{"formula": "C22F14", "sg": "P21/c", "case": "-2% biaxial strain in the (010) plane", "xc": "rVV10", "reciprocal of the direction-averaged inverse hole effective mass [m_e]": 2.574, "energy difference ΔE with respect to the unstrained lattice [meV/atom]": 0.908, "⟨σ_∥⟩ (tension positive) [GPa]": -0.679}
{"formula": "C22H12S4", "sg": "P-1", "case": "pressure: 3 GPa", "xc": "r²SCAN+rVV10", "remark": "doubtful", "reciprocal of the direction-averaged inverse hole effective mass [m_e]": 3.440}
{"formula": "Sc2S2Te", "sg": "Immm", "case": "-1.5% (001) biaxial strain", "xc": "DFT (r2SCAN)", "reciprocal of the direction-averaged inverse hole effective mass [m_e]": 0.281, "energy difference ΔE with respect to the unstrained lattice [meV/atom]": 5.259, "⟨σ_∥⟩ (tension positive) [GPa]": -2.169}
{"formula": "KBaP", "sg": "F-43m", "case": "-2.4% (110) biaxial strain", "xc": "DFT (LDA)", "remark": "doubtful", "reciprocal of the direction-averaged inverse hole effective mass [m_e]": 1.074}
{"formula": "C11H20N2O3", "sg": "P1", "case": "at 2 GPa", "xc": "optB88-vdW", "remark": "doubtful", "reciprocal of the direction-averaged inverse hole effective mass [m_e]": 4.493}
{"formula": "InGaMgO4", "sg": "R3m", "xc": "DFT (LDA)", "remark": "doubtful", "reciprocal of the direction-averaged inverse hole effective mass [m_e]": 2.822}
{"formula": "BaHfTa2O8", "sg": "P-3m1", "xc": "SCAN", "reciprocal of the direction-averaged inverse hole effective mass [m_e]": 2.831}
{"formula": "SiH8", "sg": "I-4m2", "case": "at 2 GPa", "xc": "MS1", "reciprocal of the direction-averaged inverse hole effective mass [m_e]": 2.106}